Computed values

* MoFr2OBr5 [I4mm]: HISS stiffness matrix element C33 14.62 GPa, stiffness matrix element C44 5.82 GPa, maximum local spin moment 0.492 μ_B, Poisson's ratio νH in the Hill approximation 0.266, polycrystalline longitudinal sound velocity 1.746 km s⁻¹, isotropic aggregate VS 0.986 km s⁻¹
* CuAu-ordered CuAlSe2 [P-4m2], +0.8% uniaxial strain along [110]: TASK theoretical smallest direct gap 2.510 eV; vs experimental value: unstrained CuAlSe2 (I-42d): band gap 2.67 eV (direct)
* Au3Pd2In [P-6m2]: DFT (PBEsol) (remark: without LO-TO splitting) highest Γ-point phonon frequency 215 cm⁻¹
* HgAg2I4 [P-42m]: PET-OMAD-S (machine-learned potential) G_VRH 4.95 GPa, Young's modulus (Voigt–Reuss–Hill average) 13.16 GPa, stiffness matrix element C11 15.79 GPa, stiffness matrix element C12 9.78 GPa, stiffness matrix element C13 12.19 GPa, stiffness matrix element C33 18.25 GPa
* CdBa2F6 [Immm]: r2SCAN+rVV10 (remark: doubtful) directionally averaged hole effective mass (harmonic mean) 4.784 m₀
* Ti2ZnSn [P4/mmm]: rMS-RPBEl average DOS within approximately ±0.2 eV of the Fermi level 0.985 states/eV per atom, ⟨vF⟩ 2.707 10⁵ m/s
* AlPtF6 [C2/m], with the lattice vectors of PtInF6: rVV10 (remark: without LO-TO splitting) highest Γ-point phonon frequency 645 cm⁻¹
* Pt3Nb [Pm-3m], with the lattice vectors of NbCo3: r2SCAN meta-GGA mean nearest-neighbour (NN) spacing 2.547 Å, mean distance between the platinum site and the 12 closest atoms 2.547 Å